DFT (PBEsol) predicts that CdGeS₃Se₃Sn₄ in P2/m (remark: doubtful: the cell and its end members may not have kept one structure) has an energy of mixing from Cd2Sn4S3Se3 and Ge2Sn4S3Se3 in the P2/m structure of 3.710 meV/atom.